First-principles data

We ran r2SCAN+rVV10 on an I atom (in I3Ti; bonded to Ti, and to W of the surface) of reacted TiI4 (split into I3Ti (on W) and I (on W)) on W(110) (clean surface) (adsorbate coverage of 0.88 per nm²) (remark: other products may be lower) and found that its bond length I-Ti is 2.76 Å, its bond length I-W (to the surface) is 2.86 Å and its height above the adsorbate-free surface's top heavy atom is 3.0 Å.